Computed values

[r2SCAN+rVV10] YInTe₃ [R3m, rhombohedral]: electrons' distance to the next band at their edge = 1.29 eV, holes' least distance to the next band, among the states near their edge = 0.09 eV, hole mass in the lightest direction = 0.23 mₑ, hole mass in the heaviest direction = 1.21 mₑ, distance from the holes' edge to the other spin's = 0.00 eV, holes' distance to the next band at their edge = 0.26 eV
[r²SCAN] BeB₂C₂ [Pmmn, orthorhombic]: electrons' distance to the next band at their edge = 2.26 eV, holes' least distance to the next band, among the states near their edge = 0.00 eV, hole mass in the lightest direction = 0.46 mₑ, hole mass in the heaviest direction = 44.82 mₑ, distance from the holes' edge to the other spin's = 0.00 eV, holes' distance to the next band at their edge = 0.03 eV
[r2SCAN+rVV10] Li2ZnSiTe4 [I-42m]: electrons' distance to the next band at their edge = 1.18 eV, holes' least distance to the next band, among the states near their edge = 0.00 eV, hole mass in the lightest direction = 0.66 mₑ, hole mass in the heaviest direction = 4.89 mₑ, distance from the holes' edge to the other spin's = 0.00 eV, holes' distance to the next band at their edge = 0.32 eV
[r2SCAN+rVV10] Cs2NaSbBr6 [Fm-3m]: electrons' distance to the next band at their edge = 1.22 eV, holes' least distance to the next band, among the states near their edge = 0.74 eV, hole mass in the lightest direction = 1.92 mₑ, hole mass in the heaviest direction = 1.92 mₑ, distance from the holes' edge to the other spin's = 0.00 eV, holes' distance to the next band at their edge = 1.10 eV
[r2SCAN+rVV10] Te₂O₅ [P2₁, monoclinic]: electrons' distance to the next band at their edge = 2.20 eV, holes' least distance to the next band, among the states near their edge = 0.18 eV, hole mass in the lightest direction = 2.18 mₑ, hole mass in the heaviest direction = 6.57 mₑ, distance from the holes' edge to the other spin's = 0.00 eV, holes' distance to the next band at their edge = 0.53 eV
[r2SCAN+rVV10] Li₂HgSnTe₄ [I-42m, tetragonal]: electrons' distance to the next band at their edge = 1.71 eV, holes' least distance to the next band, among the states near their edge = 0.00 eV, hole mass in the lightest direction = 0.55 mₑ, hole mass in the heaviest direction = 0.72 mₑ, distance from the holes' edge to the other spin's = 0.00 eV, holes' distance to the next band at their edge = 0.00 eV
[r²SCAN] SrGe₂O₅ [C2/c, monoclinic]: electrons' distance to the next band at their edge = 0.96 eV, holes' least distance to the next band, among the states near their edge = 0.00 eV, hole mass in the lightest direction = 3.17 mₑ, distance from the holes' edge to the other spin's = 0.00 eV, holes' distance to the next band at their edge = 0.03 eV
[r2SCAN+rVV10] Bi₂Ge₂S₅ [Pnma, orthorhombic]: electrons' distance to the next band at their edge = 0.00 eV, holes' least distance to the next band, among the states near their edge = 0.00 eV, hole mass in the lightest direction = 0.76 mₑ, hole mass in the heaviest direction = 1.77 mₑ, distance from the holes' edge to the other spin's = 0.00 eV, holes' distance to the next band at their edge = 0.04 eV
[r²SCAN] MgAs₂O₆ [P-31m, trigonal]: electrons' distance to the next band at their edge = 2.01 eV, holes' least distance to the next band, among the states near their edge = 0.07 eV, hole mass in the lightest direction = 1.63 mₑ, hole mass in the heaviest direction = 10.77 mₑ, distance from the holes' edge to the other spin's = 0.00 eV, holes' distance to the next band at their edge = 0.40 eV
[r²SCAN] ordered Sn₀.₂₅Si₀.₇₅O₂ [P3₂21, trigonal]: electrons' distance to the next band at their edge = 1.03 eV, holes' least distance to the next band, among the states near their edge = 0.00 eV, hole mass in the lightest direction = 4.66 mₑ, hole mass in the heaviest direction = 24.29 mₑ, distance from the holes' edge to the other spin's = 0.00 eV, holes' distance to the next band at their edge = 0.07 eV
[r²SCAN] rutile GeO₂: electrons' distance to the next band at their edge = 4.17 eV, holes' least distance to the next band, among the states near their edge = 0.72 eV, hole mass in the lightest direction = 1.23 mₑ, hole mass in the heaviest direction = 1.88 mₑ, distance from the holes' edge to the other spin's = 0.00 eV, holes' distance to the next band at their edge = 0.82 eV
[r2SCAN+rVV10] CdGe₂I₆ [P-31m, trigonal]: electrons' distance to the next band at their edge = 1.19 eV, holes' least distance to the next band, among the states near their edge = 0.15 eV, hole mass in the lightest direction = 0.83 mₑ, hole mass in the heaviest direction = 1.81 mₑ, distance from the holes' edge to the other spin's = 0.00 eV, holes' distance to the next band at their edge = 0.16 eV
[r2SCAN+rVV10] InSbTe₃ [R3m, rhombohedral]: electrons' distance to the next band at their edge = 1.22 eV, holes' least distance to the next band, among the states near their edge = 0.55 eV, hole mass in the lightest direction = 0.49 mₑ, hole mass in the heaviest direction = 0.91 mₑ, distance from the holes' edge to the other spin's = 0.00 eV, holes' distance to the next band at their edge = 0.67 eV